Q: What does DFT (PBEsol) give for Fe3Co4Ni5 in P2/m, No. 10 (+1.5% shear, axes [001] and [010])?
A: The ⟨dNN⟩ is 2.430 Å, the minimum distance from Co to its nearest neighbors is 2.429 Å and the d_max from Co to its first coordination shell is 2.486 Å.